Formula & Space group & Method & VRH Poisson's ratio & Aggregate compressional wave velocity VP [km/s] & Transverse sound velocity vt of the polycrystalline aggregate [km/s] & Elastic Debye temperature θD [K] \\
\hline
half-Heusler ScNiBi & F-43m & WC & 0.253 & 4.534 & 2.608 & 320.0 \\